formula; case; functional; quadrupole coupling constant CQ(²⁷Al) [MHz]; EFG asymmetry parameter η; integrated spin magnetization in the atom's Voronoi volume [electrons]; s-projected spin magnetization within the atom's PAW sphere [electrons]; p-projected spin magnetization within the atom's PAW sphere [electrons]; d-orbital spin population in the atom's PAW sphere [electrons]
aluminum nitride; pair made of calcium replacing aluminum and yttrium replacing aluminum, charge +1, spin 1, about Cs symmetry, nucleus: Al with 4 N at 1.85 to 1.95 Å, 1.95 Å from the atom with the most spin, mean of 2 alike; HSE06; 9.65; 0.61; -0.001; -0.002; -0.005; 0.003
alpha-alumina; pair made of nitrogen replacing oxygen and zirconium replacing aluminum, charge -1, spin 1/2, about C1 symmetry, nucleus: Al with 6 O at 1.81 to 1.99 Å, 3.58 Å from the atom with the most spin; HSE06; -4.45; 0.54; 0.003; 0.002; 0.001; 0.001